First-principles data

InAlSe₃ (Cmc2₁, no. 36), -1.5% biaxial strain in the (010) plane; DD-RSH-CAM; calculated band gap 2.63 eV
Cu₂CrGaO₄ (P-3m1, no. 164), spins parallel; r2SCANh; magnetic moment per atom 0.38 μ_B/atom
TaNbZn₄Tl₂ (P4/mmm, no. 123), +0.5% biaxial strain in the (110) plane; DFT (PBEsol); DOS within ~0.4 eV of E_F 0.314 states/eV per atom; strain energy 0.464 meV atom⁻¹; average in-plane stress (tensile positive) 1.183 GPa
BiNbO4 (Cmc21), -1.5% biaxial strain in the (001) plane; r2SCAN meta-GGA; hole effective mass m_h* harmonically averaged over directions 1.600 m_0; strain energy 5.321 meV atom⁻¹; average in-plane stress (tensile positive) -3.812 GPa
In₅Al₃As₅Sb₃ (R3m, no. 160), on the lattice of In5Ga3As5Sb3; r2SCAN meta-GGA; ⟨d_NN⟩ 2.612 Å; average nearest-neighbor distance at the 4-coordinate Al site 2.591 Å
ScPb2TaO6 (P4/mmm); LAK (remark: doubtful: it includes the strain energy of another functional's geometry); formation energy per atom -2.69 eV atom⁻¹
C₂₀H₈N₂S₄ (P2₁, no. 4); r2SCAN+D3(BJ) (remark: doubtful: it relaxed to a cell whose proportions differ from the given one's by over 8%); calculated band gap 1.94 eV
Fe₆Si (R-3m, no. 166); DFT (PBEsol); formation energy per atom -0.22 eV atom⁻¹
Pd₈Cu (I4/mmm, no. 139); PBEsol+SOC; calculated band gap 0.00 eV
Cd3MgS2Te2 (Pmm2); PET-MAD-S 1.6 (machine-learned potential); G_VRH 15.84 GPa; isotropic Young's modulus in the Voigt–Reuss–Hill (VRH) scheme 42.68 GPa; ν (Hill average) 0.347; longitudinal wave velocity of the polycrystalline aggregate 3.750 km/s; speed of sound (shear waves, polycrystal) 1.814 km/s; Debye temperature from elastic wave velocities 196.8 K
MnNi₇ (R-3m, no. 166); r2SCAN meta-GGA; magnetic moment per atom 0.52 μ_B/atom
TiMnRuAl (F-43m, no. 216), spins up-up-down-down; BLYP; calculated band gap 0.00 eV
C₄H₇I₂NS₂ (Cc, no. 9), +2.4% uniaxial strain along [010], other dimensions held; DFT (PBEsol); lowest Γ-point phonon frequency excluding acoustic modes (imaginary reported as negative) 19.26 1/cm; average high-frequency dielectric constant 3.778; orientationally averaged refractive index in the long-wavelength limit 1.944
LaRh2O6 (P-31m), +1.2% biaxial strain in the (10-10) plane; HSE06 hybrid DFT; magnetic moment per atom 0.33 μ_B/atom
Fe₂Ni₉As (P4/mmm, no. 123), at 7.5 GPa; DFT-LDA; DOS within ~0.4 eV of E_F 0.926 states/eV per atom; spin polarization around the Fermi energy -43.52 %; highest spin magnetic moment among all atomic sites 2.670 μ_B
TiCo (Pm-3m, no. 221); PBEsol+SOC; magnetic moment per atom 0.34 μ_B/atom
Ir₃Se₂Te₄ (C2/m, no. 12), -0.75% uniaxial strain along [100]; DFT (PBEsol); calculated band gap 0.00 eV
MnFeIr₂Co₂In₂ (P-4m2, no. 115); PET-OMat-S (machine-learned potential); formation energy per atom -0.01 eV atom⁻¹
HfZrTi₂Te₈ (P2/m, no. 10), -1.5% uniaxial strain along [100]; GAM; DOS within ~0.4 eV of E_F 0.461 states/eV per atom
Ta3FePt (Cmme), on the lattice of Ta3FeNi; r2SCAN meta-GGA; magnetic moment per atom 0.38 μ_B/atom
IrRhNi₄Al₆ (I4mm, no. 107); HSE06 hybrid DFT; atomic volume 12.3 Å³/atom
Ta₄Mo₃Ir (Pmmm, no. 47); r2SCAN meta-GGA; calculated band gap 0.00 eV
SrPtO₃ (Imma, no. 74); DFT (PBEsol); formation energy per atom -1.55 eV atom⁻¹
Cu₇Sn₃ (C2/m, no. 12); HSE06 hybrid DFT; calculated band gap 0.00 eV
Pb₂NbSnO₆ (P4/mmm, no. 123); HSE06 hybrid DFT (remark: doubtful: it includes the strain energy of another functional's geometry); formation energy per atom -1.68 eV atom⁻¹
Hf₃TaSn₂ (P-3m1, no. 164), on the lattice of Ti3TaSn2; PET-OMAD-S (machine-learned potential); G_VRH 68.07 GPa; isotropic Young's modulus in the Voigt–Reuss–Hill (VRH) scheme 185.1 GPa; elastic constant C11 354.7 GPa; elastic constant C12 192.0 GPa; elastic constant C13 125.6 GPa; elastic constant C33 386.3 GPa
CaK₂I₄ (C2/m, no. 12); r2SCAN meta-GGA; formation energy per atom -1.89 eV atom⁻¹
SbGaSe₂Te (R3m, no. 160); rVV10; calculated band gap 0.00 eV
AgZn₅ (P-62m, no. 189); DFT-LDA; formation energy per atom -0.07 eV atom⁻¹
Co₆HfZr₂Si₆ (C2/m, no. 12), +5.4% shear strain between [010] and [001]; DFT (PBEsol); DOS within ~0.4 eV of E_F 0.589 states/eV per atom; strain energy 17.14 meV atom⁻¹; τ_shear 7.729 GPa
Ba₃BiAs₄ (Immm, no. 71); HSE06 hybrid DFT; lowest Γ-point phonon frequency excluding acoustic modes (imaginary reported as negative) 35.45 1/cm
Hf₂ZrTiN₄ (C2/m, no. 12), -3% biaxial strain in the (100) plane; PET-MAD-S 1.6 (machine-learned potential); atomic volume 10.9 Å³/atom